Task: estimate the r2SCAN+rVV10 result for the reaction O-H* + Hf(OMe)4 → O-Hf(OMe)3* + MeOH (first ligand exchange) on hydroxylated monoclinic HfO2(-111), with 2.3 terminal OH and 2.3 bridging OH per nm² (1.31 nm² cell) (remark: this method missed its lab check on barriers; a higher saddle may lie on the way).
Answer: Ea (relative to the adsorbed state) 0.82 eV, relative energy of the transition state (zero = separated reactants) -3.39 eV, reverse activation energy from the adsorbed products 0.23 eV and overall barrier height, largest energy difference between any state and a later, higher one, counting desorption 1.60 eV

Q: What does GGA-PBEsol give for the band of the bend of OH bonded to two Al (the higher in wavenumber of 2 such; one mode per cell) at the reacting site before the step O-H* + SiH2Cl2 → O-SiH2Cl* + HCl on hydroxylated alpha-Al2O3 (0001) carrying 15.3 × 10¹⁴ bridging OH/cm² (simulation cell of 1.4 nm²) (remark: not checked against measurements; rough, from few k-points)?
A: The integrated IR absorption intensity per cell, summed over both in-plane polarisations is 54 km/mol.

Q: What does ωB97X-D3(BJ) give for gaseous SnMe3(tBu) (name: (tert-butyl)trimethyltin)?
A: The shortest centre–ligand Sn–C bond distance is 2.137 angstrom, the longest center-to-ligand Sn–C distance is 2.154 angstrom, the C-Sn-C bond angle (min.) is 109 degrees and the largest angle subtended at Sn by two C atoms is 110 degrees.

Task: estimate the PBE0-D3(BJ)//ωB97X-D3(BJ) result for gas-phase CH3CCl3 fragmenting into CCl3CH2 and atomic hydrogen (parent molecule: 1,1,1-trichloroethane) (remark: not checked against measurements).
Answer: bond strength (BDE, 0 K) 4.22 eV

Q: What does PBEsol (partly with r2SCAN force constants) + T-matrix and Boltzmann transport give for Ni on Si's site in zinc-blende GeSi in F-43m (ordered model, neutral, 1e20 defects/cm³) (remark: the same calculation in r2SCAN missed its lab check; rough, as its electronic state depends on the k-points; the real, disordered material conducts heat much less well; the force constants are rough; sensitive to a small gap between the defect's levels)?
A: The lattice thermal conductivity κL at 300 K in the mass-only approximation for defect scattering is 91.1 W/mK and the lattice thermal conductivity κL at 300 K including only the force-constant perturbation of the defect is 23.8 W/mK.

Task: estimate the r²SCAN result for the Frank–Shockley partial dislocation in aluminum nitride in #186 (Burgers vector b = 1/6⟨2-203⟩, dislocation line ∥ ⟨11-20⟩, stacking fault plane (0001), most stable core found, periodic dipole array, core–core distance 16 Å) (remark: not checked against measurements).
Answer: E_core (rc = b, mean of Al and N cores) 1.630 eV/Å, average line energy of the Al- and N-terminated dislocation cores, sum of core, elastic strain and fault terms 2.500 eV/Å, coefficient of ln(R/rc) in the elastic energy per unit length 0.814 eV/Å and mean dislocation formation volume per unit length for the Al and N cores 1.5 Å³/Å

Q: What does rev-vdW-DF2//r2SCAN+rVV10 give for the reaction H2 → H* + H* on amorphous WO3 with an OH density of 4.1 nm⁻², as a model of native W oxide (supercell area of 1.46 nm²) (remark: not checked against measurements; one patch of a glass that a learned potential made)?
A: The energy change of reaction from isolated reactants to adsorbed products is 0.98 eV.

Task: estimate the r2SCAN+rVV10 result for wurtzite-structure GaN containing 4.17 at.% magnesium and 2.08 at.% niobium relative to total cations (fully relaxed, single Ga45Mg2NbN48 SQS).
Answer: Bader charge of Ga (average) 1.66 e, Bader charge of Mg (average) 1.70 e, Bader charge of Nb (average) 2.38 e and Bader charge of N (average) -1.68 e